crystal & space group & system & theory & remark & segregation energy to the dislocation with E$_F$ at VBM + 0.64 eV, sign chosen so that positive means attraction [eV] & segregation energy to the dislocation with E$_F$ at VBM + 2.23 eV, sign chosen so that positive means attraction [eV] \\
\hline
SiC & F$\bar{4}$3m & carbon vacancy in the silicon core of the 90° Shockley partial, Burgers vector 1/6⟨112⟩, line along ⟨110⟩, glide plane (111), core structure: glide set, with the double-period reconstruction, one defect per 12.3 Å of line & HSE06 on r2SCAN geometries & the same calculation in r2SCAN missed its lab check in Si & 1.30 & 2.52 \\